delta-TiH2 [Fm-3m, cubic]
functional: PET-OMat-S (machine-learned potential)
lowest optical phonon at the zone centre (negative if imaginary): 1082 cm⁻¹

NbPF [Cmmm, orthorhombic]
functional: PW91
formation energy: -1.2 eV per atom